| compound | space group | case | functional | remark | result |
|---|---|---|---|---|---|
| AlMo3 | No. 223 | Cr3Si-type structure, in tension along [100], other stresses relaxed | GGA-PBEsol | past the first instability in r2SCAN | true stress at 35% tensile strain 40.2 GPa |
| subsurface interstitial O under the Si-terminated ZrSi2(021) surface | - | axes c < a < b, 1.6 O atoms/nm², most stable site 2.58 to 5.16 Å deep | BEEF-vdW on rescaled rev-vdW-DF2 geometries | the same calculation in rev-vdW-DF2 missed its lab check on pure metals | absorption energy (O referenced to gas-phase H2O − H2, negative = exothermic) 0.96 eV; ΔE vs. O(ads) 2.35 eV |
| rutile O2Sn | - | S replacing O, net spin 0 μB at charge +2 and 1 μB at charge +1, in a metastable form at charge +2 | HSE | one charge is never the lowest (negative U); a lower electronic state was found; one vibration describes it poorly; from an extrapolated curve; such barriers missed their lab check, and real ones can be far lower | Marcus barrier for electron capture in charge state +2 0.06 eV; hole capture barrier from Marcus theory (initial charge state +1) 0.16 eV |
| wurtzite AlN | No. 186 | Fe replacing Al, charge 0, spin 5/2, about C3v symmetry, nucleus: N with 3 Al at 1.88 to 1.89 Å and 1 Fe at 1.95 Å, 1.95 Å from the atom with the most spin, mean of 3 alike | HSE | - | principal component of A(¹⁴N) with the smallest absolute value 2.79 MHz; intermediate-magnitude principal value of the ¹⁴N hyperfine tensor 2.91 MHz; largest-magnitude principal value of the ¹⁴N hyperfine tensor 5.47 MHz; core-polarization contribution to the ¹⁴N isotropic hyperfine coupling constant -1.60 MHz |
| beta-Ga2O3 | C2/m | Mg on Ga's site next to S on O's site, charge 0, spin 1/2, on the O site with 3 Ga at a mean 1.91 Å and the Ga site with 6 O at a mean 2.00 Å, about C1 symmetry, nucleus: S with 2 Ga at 2.21 to 2.33 Å, 1 O at 2.49 Å and 1 Mg at 2.55 Å, part of the defect and with the most spin | DD-PBE0 on HSE06 geometries | this charge is never the stable one; the isotropic part lacks core polarization | A_iso(³³S) 58.2 MHz; dipolar part T of the ³³S hyperfine tensor (A∥ = A_iso + 2T) 63.3 MHz |
| amorphous ternary oxide containing gallium and zinc in a mole ratio of 5 to 1 | - | Ga atom (bonded to 4 O; 2.80 Å from the defect) at interstitial H (charge -1; as a hydroxyl; nearest metals Zn at 2.5 Å, Ga at 2.5 Å, Zn at 2.6 Å, Ga at 2.8 Å and Ga at 3.0 Å) | HSE06 on r2SCAN geometries | such values missed their lab check; a learned potential made the glass; metals trap two of the electrons | ⁷¹Ga C_Q -15.9 MHz |
| bare (100) face of MgO | - | N atom (bonded to C and W, and to Mg of the surface) of intact adsorbed W(NtBu)2(NMe2)2, coverage 0.57 per nm² | r2SCAN on r2SCAN+rVV10 geometries | - | ground-state q_Bader(N) -1.21 e; Bader charge on N in the core-hole state, including the charge of the hole -1.12 e; adsorbate Bader electron gain in the core-hole state (overstates charge transfer) 0.17 |
| monoclinic HfO2 | P21/c | N on O's site next to Ta on Hf's site, charge -1, spin 1/2, on the O site with 4 Hf at a mean 2.20 Å, about C1 symmetry, nucleus: Hf with 6 O at 2.06 to 2.26 Å and 1 N at 2.11 Å, 3.48 Å from the atom with the most spin | r2SCAN on HSE06 geometries | hardly checked against measurements for such a metal; the isotropic part lacks core polarization | Hf-177 isotropic HFCC 16.9 MHz; axial part (A∥ − A_iso)/2 of the ¹⁷⁷Hf hyperfine tensor -0.56 MHz |